Computed values

rev-vdW-DF2 predicts that Ru(PF₃)₂ adsorbate on RuSi(110) in the CsCl structure, terminated by both Ru and Si, carrying 14.4 preadsorbed Si per nm² (0.97 nm² surface supercell) (remark: the surface itself rearranges; the layer rearranges into a higher form than its reference, and a lower one may exist) has a nearest-neighbour Ru_ads–Si_surf distance of 2.33 angstrom, a length of the Ru–P bond in the adsorbed state of 2.24 angstrom and a longest F-P bond length in the adsorbate of 1.59 angstrom.